Simulation summary

At the DFT-PBEsol level, the (11-20) surface plane of Pb₂SnSTe₂ (space group #156) (6.6 Å slab) shows a surface energy of 0.44 J/m2. According to PET-OMAD-S (machine-learned potential), the (110) surface plane of MgInBi (space group #216) (12.4 Å slab) has a surface energy of 0.46 J/m2. According to EAM (force field), the (10-11) surface plane of AgCu₈ (space group #148) (3.8 Å slab) has a surface energy of 1.55 J/m2. According to EAM (force field), the (110) surface plane of Ti₃Fe₂Pd (space group #123) (8.1 Å slab) has a surface energy of 1.68 J/m2. At the DFT-PBEsol level, the (100) surface plane of Ta₈Pt (space group #139) (9.6 Å slab) shows a surface energy of 3.39 J/m2. At the DFT (LDA) level, the (100) surface of CaRuSn (space group P4/nmm) (6.8 Å film) (remark: doubtful: it includes the strain energy of another functional's geometry) shows a surface energy of 1.32 J/m2. At the DFT-r2SCAN level, the (11-20) surface plane of Zr₃NbC₂N₂ (space group #166) (6.4 Å slab) shows a surface energy of 3.09 J/m2. At the MACE-MPA-0 (machine-learned potential) level, the (11-20) surface of UHg2 (space group P6/mmm) (7.6 Å film) shows a surface energy of 0.74 J/m2. At the DFT-PBEsol level, the (10-10) surface of CoNiGe (space group P-62m) (17.1 Å film) (remark: doubtful) shows a surface energy of 2.05 J/m2. At the DFT (LDA) level, the (101) surface of Y4Sc3 (space group I4/mmm) (13.6 Å film) (remark: doubtful: it includes the strain energy of another functional's geometry) shows a surface energy of 1.28 J/m2. According to DFT-HSE06, the (010) surface of In3AlN2As2 (space group Cm) (3.6 Å film) (remark: doubtful: it includes the strain energy of another functional's geometry) has a surface energy of 0.31 J/m2. At the r2SCAN+D3(BJ)-ATM level, the (110) surface of Cs2TlRuF6 (space group Fm-3m) (9.8 Å film) shows a surface energy of 0.24 J/m2. According to HSE12, the (010) surface plane of AuSbS₂ (space group #2) (11.6 Å slab) (remark: doubtful: it includes the strain energy of another functional's geometry) has a surface energy of 0.36 J/m2. According to DFT (LDA), the (100) surface of GaAlBAs3 (space group Imm2) (9.4 Å film) (remark: doubtful: it includes the strain energy of another functional's geometry) has a surface energy of 0.86 J/m2. At the DFT-PBEsol level, the (100) surface of B3N2P (space group I-4m2) (6.9 Å film) shows a surface energy of 1.46 J/m2. According to DFT-HSE06, the (001) surface plane of Ta₂Cr (space group #139) (4.8 Å slab) (remark: doubtful: it includes the strain energy of another functional's geometry) has a surface energy of 2.73 J/m2. At the DFT-PBEsol level, the (0001) surface plane of Mn₂Ga₂Sn (space group #164) (9.9 Å slab) shows a surface energy of 1.70 J/m2. At the MS-B86bl level, the (110) surface of V4MnAl (space group P4/mmm) (8.4 Å film) (remark: doubtful: it includes the strain energy of another functional's geometry) shows a surface energy of 2.41 J/m2. At the DFT-PBEsol level, the (11-20) surface plane of SrAuBi (space group #187) (7.2 Å slab) shows a surface energy of 0.64 J/m2. At the DFT-PBEsol level, the (110) surface of Sr3In2As4 (space group C2/m) (12.1 Å film) shows a surface energy of 0.59 J/m2. At the vdW-DF3-opt2 level, the (110) surface plane of TiNb₂Sn (space group #216) (9.3 Å slab) (remark: doubtful: it includes the strain energy of another functional's geometry) shows a surface energy of 1.88 J/m2. According to r2SCAN+D3(BJ)-ATM, the (010) surface plane of BeZn₂S₃ (space group #44) (16.5 Å slab) has a surface energy of 0.73 J/m2. According to MS0, the (110) surface plane of La₂AgP₂O (space group #12) (12.1 Å slab) (remark: doubtful: it includes the strain energy of another functional's geometry) has a surface energy of 1.03 J/m2. According to PET-OMat-S (machine-learned potential), the (110) surface of LaNi2GeSb (space group P4/nmm) (8.6 Å film) has a surface energy of 0.98 J/m2. At the DFT (LDA) level, the (001) surface plane of scheelite-type scandium vanadate (space group #88) (10.5 Å slab) (remark: doubtful: it includes the strain energy of another functional's geometry) shows a surface energy of 0.91 J/m2. According to DFT-r2SCAN, the (110) surface plane of MgSc₂Zn (space group #225) (7.3 Å slab) has a surface energy of 1.22 J/m2. According to DFT-HSE06, the (0001) surface plane of Ag₃Te (space group #194) (7.1 Å slab) (remark: doubtful: it includes the strain energy of another functional's geometry) has a surface energy of 0.50 J/m2. According to vdW-DF3-opt1, the (010) surface plane of Au₂GeBi₂ (space group #2) (12.0 Å slab) (remark: doubtful: it includes the strain energy of another functional's geometry) has a surface energy of 0.70 J/m2. At the r2SCAN+SOC level, the (100) surface plane of Ta₈V (space group #139) (9.7 Å slab) (remark: doubtful: it includes the strain energy of another functional's geometry) shows a surface energy of 2.59 J/m2. At the DFT-HSE06 level, the (100) surface plane of MgZn₅O₆ (space group #12) (12.8 Å slab) shows a surface energy of 0.70 J/m2. At the PET-OMAD-S (machine-learned potential) level, the (11-20) surface of TlBr (space group P63/mmc) (11.2 Å film) shows a surface energy of 0.15 J/m2. According to DFT-r2SCAN, the (001) surface plane of cadmium telluride (space group #62) (15.3 Å slab) has a surface energy of 0.16 J/m2.